Computed values

Calculations on a single Zn adatom at an A step (with a square microfacet) of Rh(111) with r2SCAN+rVV10 (remark: the slab's magnetism may be an artefact) yield a ΔE(terrace → step foot) of -0.935 eV.
Calculations on a single W adatom at a close-packed step on the Ir(100) surface with r2SCAN+rVV10 (remark: the adatom is metastable, as it's lower once it enters or rearranges the surface) yield a ΔE(terrace → step foot) of -0.301 eV.
Calculations on a single Co adatom at an A step (with a square microfacet) of Os(0001) with RPBE yield a ΔE(terrace → step foot) of -1.007 eV.
Calculations on an adsorbed Ni monomer at a type-B step (triangular microfacet) on Au(111) with RPBE (remark: the adatom is metastable, as it's lower once it enters or rearranges the surface) yield a ΔE(terrace → step foot) of -0.557 eV.
With r2SCAN+rVV10, we obtain for an adsorbed Au monomer at a type-B step (triangular microfacet) on Hf(0001) (remark: the slab's magnetism may be an artefact) a ΔE(terrace → step foot) of -0.356 eV.
Calculations on a single Cr adatom at a close-packed step on the Ag(100) surface with RPBE yield a ΔE(terrace → step foot) of -0.300 eV.
Calculations on a single Ru adatom at a close-packed step of Nb(110) with DFT (PBEsol) (remark: the adatom is metastable, as it's lower once it enters or rearranges the surface) yield a ΔE(terrace → step foot) of -0.835 eV.
Calculations on a single antimony adatom at an A-type step, with its square microfacet, on Pd(111) with r2SCAN+rVV10 (remark: the slab's magnetism may be an artefact) yield a ΔE(terrace → step foot) of -0.995 eV.